Crystal	Space group	System	Theory	κ_ph ∥ c (300 K, BTE, r2SCAN) [W/m-K]
delafossite CuCoO2	R-3m	temperature: 300	DFT (r2SCAN)	110.87
TaSnInO6	P4_2nm	temperature: 300	DFT (r2SCAN)	17.26